Computed values

At the r2SCAN level, Zn₂GeN₂ (space group No. 12) shows a crystal density of 6.29 g/cm3, a formation energy with respect to competing phases of 70 meV/atom, a crystal binding energy relative to isolated atoms of 3.48 eV per atom and a density of states at the Fermi level of 0.04 per eV per atom.